Simulation summary

1. Pt3Se4 in #166, (0001) facet: r2SCAN+rVV10 γ_surf 0.30 J/m2
2. CaNi4O6 in #63, (0 1 1) facet: r²SCAN γ_surf 1.49 J/m2